With PBEsol, we obtain for O on N's site in a stack of amorphous ZrO2 between TiN(001) electrodes with 5.2 more O per nm² (4.3 Å inside the electrode from interface 1, at a site bonded to 6 Ti, 8.6×10¹³ per cm²) (remark: one site in one model; only its sign was checked against measurements) a shift of the electron barrier (positive if the effective work function rises) of -0.01 eV.
With HSE06, we obtain for Al on N's site in a stack of amorphous HfO2 and amorphous SiO2 between TiN(001) electrodes with 1.7 more O per nm² (2.3 Å from the electrode's outer plane at interface 1 (with the amorphous HfO2), at a site bonded to 5 Ti, 8.6×10¹³ per cm²) (remark: one site in one model; the defect moves or rebonds away from this site; includes another atom's leaving its site; includes a wider rearrangement of the stack; only its sign was checked against measurements) a shift of the electron barrier (positive if the effective work function rises) of -0.28 eV.
Calculations on Mo on Al's site in a stack of amorphous Al2O3 between Mo(110) electrodes (at interface 1, 2.3 Å from the electrode's outer plane, bonded to 4 O, 8.9×10¹³ per cm²) with HSE06 (remark: one site in one model; the defect moves or rebonds away from this site; includes another atom's leaving its site; includes a wider rearrangement of the stack; only its sign was checked against measurements) yield a shift of the electron barrier (positive if the effective work function rises) of -0.12 eV.
Calculations on Cl on O's site in a stack of orthorhombic Hf0.5Zr0.5O2 between TiN(111) electrodes (1.6 Å from the electrode's outer plane at interface 1, at a site bonded to 3 Ti + 1 Zr, 6.3×10¹³ per cm²) with HSE06 (remark: one site in one model; the defect moves or rebonds away from this site; the oxide holds a little charge at the Fermi level; run without spin; only its sign was checked against measurements) yield a shift of the electron barrier (positive if the effective work function rises) of -0.02 eV.